Simulation summary

- MgBe2N2(10-11) on La2SiO5(10-1): r2SCAN+rVV10 W_sep 1.30 J/m^2, minimum distance across the interface d_min 1.65 Å, interface dipole potential 0.53 eV
- PtIn2(110) on BeSe(110): r2SCAN+rVV10 (remark: this method failed a lab check: work of separation) W_sep 0.48 J/m^2
- hexagonal C(0001) on ZrSi(111): r2SCAN+rVV10 W_sep 0.38 J/m^2, minimum distance across the interface d_min 3.37 Å, contact potential difference Φ(C) − Φ(ZrSi) 0.01 eV
- tetragonal MoO2(100) on PtF4(100): r2SCAN+rVV10 (remark: this method failed a lab check: work of separation) W_sep 2.55 J/m^2
- Sb2S3(100) on hexagonal Si3N4(10-10): r2SCAN+rVV10 W_sep 0.87 J/m^2, minimum distance across the interface d_min 2.05 Å, interface dipole potential -1.78 eV
- PrPt2(111) on SrF2(111): r2SCAN+rVV10 (remark: this method failed a lab check: work of separation) W_sep 0.74 J/m^2
- F-43m BAs(111)B on P63/mmc MoTe2(0001): r2SCAN+rVV10 W_sep 0.55 J/m^2, minimum distance across the interface d_min 3.49 Å
- P63/mmc Cr2AlC(0001) on Fd-3m ZrW2(111): r2SCAN+rVV10 W_sep 6.13 J/m^2, minimum distance across the interface d_min 2.52 Å, contact potential difference Φ(Cr2AlC) − Φ(ZrW2) -0.19 eV
- Li3TaO4(010) on orthorhombic perovskite BaTiO3(100): r2SCAN+rVV10 W_sep 1.96 J/m^2, minimum distance across the interface d_min 1.99 Å, interface dipole potential -0.41 eV
- Bi(01-12) on Zr3GeO8(103): r2SCAN+rVV10 (remark: this method failed a lab check: work of separation) W_sep 0.50 J/m^2
- PrPt2(110) on YNiBi(110): r2SCAN+rVV10 (remark: this method failed a lab check: work of separation) W_sep 2.44 J/m^2
- Fe3Si(100) on PdP2O6(210): r2SCAN+rVV10 (remark: this method failed a lab check: work of separation) W_sep 2.51 J/m^2
- TaN(10-10) [P-6m2] on AgYTe2(001): r2SCAN+rVV10 (remark: this method failed a lab check: work of separation) W_sep 0.34 J/m^2
- Cr(110) on Y2SiO5(−111) (X2 oxyorthosilicate structure): r2SCAN+rVV10 (remark: this method failed a lab check: a work of adhesion's change between two substrates) W_sep 1.61 J/m^2, adhesion work (no more than twice the surface energy of the metal) 1.61 J/m^2, equilibrium contact angle 119 °
- Ta2Te3(20-1) on Pr2O2Se(0001): r2SCAN+rVV10 (remark: this method failed a lab check: work of separation) W_sep 0.35 J/m^2
- ZrS2(0001) on ThCu2P2(0001): r2SCAN+rVV10 W_sep 0.57 J/m^2, minimum distance across the interface d_min 2.42 Å, interface dipole potential 0.99 eV
- fcc Co(111) on SrAgP(0001): r2SCAN+rVV10 (remark: this method failed a lab check: work of separation) W_sep 2.28 J/m^2
- HfIr3(100) on CoB(210): r2SCAN+rVV10 W_sep 5.54 J/m^2, minimum distance across the interface d_min 2.04 Å, contact potential difference Φ(HfIr3) − Φ(CoB) -0.48 eV
- ZrRu(110) on YOF(0001): r2SCAN+rVV10 (remark: this method failed a lab check: work of separation) W_sep 0.92 J/m^2
- Pm-3m BaSnO3(100) on R-3m Al4C3(0001): r2SCAN+rVV10 W_sep 1.68 J/m^2, minimum distance across the interface d_min 1.97 Å, interface dipole potential -0.56 eV
- InGaP2(112) [zincblende (110)] on XeF4(10-2): r2SCAN+rVV10 W_sep 2.42 J/m^2, minimum distance across the interface d_min 1.59 Å, interface dipole potential -3.04 eV
- Hf(0001) on hexagonal CdS(0001)A: r2SCAN+rVV10 (remark: this method failed a lab check: work of separation) W_sep 2.93 J/m^2
- TiO2(100) [P4_2/mnm] on Mg2NF(001): r2SCAN+rVV10 W_sep 1.14 J/m^2, minimum distance across the interface d_min 1.86 Å, interface dipole potential 1.79 eV
- Gd3BiO3(20-1) on BaTe2(101): r2SCAN+rVV10 W_sep 1.61 J/m^2, minimum distance across the interface d_min 2.89 Å, interface dipole potential 0.24 eV